First-principles data

We ran PBEsol on r2SCAN geometries on an iron-for-carbon substitution in cubic ZrC (Fm-3m, No. 225) (remark: not checked against measurements) and found that its dissolution energy of Fe with bulk Fe and diamond as reference states is 5.37 eV.
We ran RPBE on r2SCAN geometries on a chromium-for-aluminum substitution in cubic RuAl (Pm-3m, No. 221) (remark: not checked against measurements) and found that its defect formation energy of dissolved Cr, chemical potentials fixed by bulk Cr and bulk Al is 1.16 eV.
We ran RPBE on r2SCAN geometries on a silicon-for-aluminum substitution in cubic Mo3Al (Pm-3n, No. 223) (remark: not checked against measurements) and found that its defect formation energy of dissolved Si, chemical potentials fixed by bulk Si and bulk Al is -0.30 eV.
We ran HSE06 on r2SCAN geometries on interstitial Rh in amorphous Zn2SiO4 (q = +2 e, Fermi level in mid-gap, arithmetic mean over the global-minimum sites of the cells) (remark: not checked against measurements; a learned potential made the glass) and found that its E_sol vs. isolated Rh atom is -3.24 eV.
We ran PBEsol on r2SCAN geometries on interstitial Be in amorphous Ru50Ti50 (relaxation started from the biggest holes in the network, averaged over sites) (remark: not checked against measurements; a learned potential made the glass; the glass settled further at some sites) and found that its E_sol (ref. bulk Be) is -0.10 eV and its solution energy at the saddle point of the lowest-barrier hop, relative to bulk Be is 0.76 eV.
When an yttrium-for-silicon substitution in orthorhombic RhSi (Pnma, No. 62) (chemical-potential range limited by precipitation of the pure elements or by vacancies forming spontaneously, without other compounds as competing phases) is calculated with RPBE on r2SCAN geometries (remark: not checked against measurements), the dissolution energy of Y from bulk Y (Rh-rich) is 0.29 eV and the dissolution energy of Y from bulk Y (Si-rich) is 1.87 eV.
We ran optB86b-vdW on r2SCAN geometries on Sb on N's site in Mo2N (I41/amd) (remark: not checked against measurements; the host's order may not be its lowest; the perfect host can distort, which makes this less sure) and found that its defect formation energy of dissolved Sb, chemical potentials set by bulk Sb and N2 is 8.41 eV.
When a rhodium-for-carbon substitution in trigonal Ta2C (P-3m1, No. 164) (chemical-potential range limited by precipitation of the pure elements or by vacancies forming spontaneously, without other compounds as competing phases) is calculated with r2SCAN (remark: not checked against measurements), the dissolution energy of Rh from bulk Rh (Ta-rich) is 4.28 eV and the dissolution energy of Rh from bulk Rh (C-rich) is 6.47 eV.
We ran r2SCAN on a platinum-for-nitrogen substitution in cubic WN (Pm-3m, No. 221) (chemical-potential range limited by precipitation of the pure elements or by vacancies forming spontaneously, without other compounds as competing phases) (remark: not checked against measurements) and found that its dissolution energy of Pt from bulk Pt (W-rich) is 3.27 eV and its dissolution energy of Pt from bulk Pt (N-rich) is 4.23 eV.
When a copper-for-aluminum substitution in cubic RhAl (Pm-3m, No. 221) is calculated with RPBE on r2SCAN geometries (remark: not checked against measurements), the defect formation energy of dissolved Cu, chemical potentials fixed by bulk Cu and bulk Al is 1.30 eV.
We ran RPBE on rescaled r2SCAN geometries on interstitial fluorine in cubic Pd (Fm-3m, No. 225) (most favorable site, F 4-fold coordinated to Pd, μ_F referenced to HF consumed and H2 formed) (remark: not checked against measurements; run without spin, though r2SCAN would give the crystal moments) and found that its solution energy without ZPE correction is 4.05 eV and its E_sol incl. r2SCAN ZPE is 4.00 eV.
We ran PBEsol on r2SCAN geometries on interstitial Au in amorphous Ta39Al14N47 (relaxation started from the biggest holes in the network, averaged over sites) (remark: not checked against measurements; a learned potential made the glass) and found that its E_sol (ref. bulk Au) is 1.65 eV.
When interstitial Ir in TiSi2 (Fddd) is calculated with PBEsol on r2SCAN geometries (remark: not checked against measurements), the dissolution energy of Ir, referenced to bulk Ir is 2.00 eV.
When In on Si's site in TaSi2 (P6222) (rich limits set by the pure elements or spontaneous vacancies, ignoring other compounds) is calculated with r2SCAN (remark: not checked against measurements), the dissolution energy of In from bulk In (Ta-rich) is 1.18 eV and the dissolution energy of In from bulk In (Si-rich) is 1.87 eV.
We ran PBEsol on r2SCAN geometries on a chromium-for-tantalum substitution in hexagonal TaN (P-6m2, No. 187) (remark: not checked against measurements) and found that its defect formation energy of dissolved Cr, chemical potentials fixed by bulk Cr and bulk Ta is 2.05 eV.
When interstitial manganese in orthorhombic Ni2Si (Pnma, No. 62) is calculated with r2SCAN (remark: not checked against measurements; it pushes an atom of Ni off its site), the dissolution energy of Mn, referenced to bulk Mn is 3.37 eV.
When a gold-for-tantalum substitution in hexagonal Ta5N6 (P63/mcm, No. 193) (energetically preferred site among the inequivalent ones) is calculated with optB86b-vdW on r2SCAN geometries (remark: not checked against measurements), the defect formation energy of dissolved Au, chemical potentials fixed by bulk Au and bulk Ta is 5.59 eV.
When a chromium-for-titanium substitution in tetragonal TiAlN2 (I41/amd, No. 141) (ordered alloy) is calculated with RPBE on r2SCAN geometries (remark: not checked against measurements), the defect formation energy of dissolved Cr, chemical potentials fixed by bulk Cr and bulk Ti is 2.08 eV.
When a potassium-for-silicon substitution in hexagonal Pd2Si (P-62m, No. 189) (lowest-energy inequivalent site, rich limits bounded by the elemental phases or spontaneous vacancy formation, competing compounds not considered) is calculated with PBEsol on r2SCAN geometries (remark: not checked against measurements), the dissolution energy of K from bulk K (Pd-rich) is 1.89 eV and the dissolution energy of K from bulk K (Si-rich) is 4.18 eV.
When interstitial Mo in amorphous Y2Si2O7 (q = +1 e, Fermi level in mid-gap, arithmetic mean over the global-minimum sites of the cells) is calculated with PBEsol on r2SCAN geometries (remark: not checked against measurements; a learned potential made the glass), the E_sol (ref. bulk Mo) is 3.39 eV and the E_sol vs. isolated Mo atom is -3.73 eV.
We ran optB86b-vdW on r2SCAN geometries on a tin-for-zirconium substitution in orthorhombic ZrSi2 (Cmcm, No. 63) (chemical-potential range limited by precipitation of the pure elements or by vacancies forming spontaneously, without other compounds as competing phases) (remark: not checked against measurements) and found that its dissolution energy of Sn from bulk Sn (Zr-rich) is 4.94 eV and its dissolution energy of Sn from bulk Sn (Si-rich) is 2.93 eV.
We ran PBEsol on r2SCAN geometries on interstitial Zn in amorphous Ta4N (relaxation started from the biggest holes in the network, averaged over sites) (remark: not checked against measurements; a learned potential made the glass) and found that its E_sol (ref. bulk Zn) is -0.22 eV.
When interstitial argon in cubic Ni3Si (Pm-3m, No. 221) (most stable site, Ar takes a site of Si and pushes that atom out, Ar next to 11 Ni and 1 Si, one Si atom moved from its own site to a site of Ni, host Ni displaced off the lattice sites, Ar taken from Ar gas) is calculated with r2SCAN (remark: not checked against measurements; the lowest interstitial has a host atom off its site, which may take a high barrier to reach; in the undisturbed crystal it would dissolve less, bind to vacancies more strongly and perhaps move faster; the small cell strains the interstitial, raising its energy), the solution energy without ZPE correction is 11.83 eV and the heat of solution with zero-point correction is 11.87 eV.
When interstitial argon in cubic TiC (Fm-3m, No. 225) (preferred site, Ar(g) reference state) is calculated with PBEsol on rescaled r2SCAN geometries (remark: not checked against measurements; the lowest interstitial has a host atom off its site, which may take a high barrier to reach), the solution energy without ZPE correction is 8.84 eV and the E_sol incl. r2SCAN ZPE is 8.89 eV.